Calculated properties

crystal	symmetry	theory	result
HfCu4Al	F-43m	GGA-PBEsol	lowest Γ-point phonon frequency excluding acoustic modes (imaginary reported as negative) 87.40 cm-1; electron-phonon coupling constant λ 0.358; electron mean free path λ (300 K) 5.346 nm
Nb2CrZn	P4/mmm	r²SCAN	lowest Γ-point phonon frequency excluding acoustic modes (imaginary reported as negative) 123.5 cm-1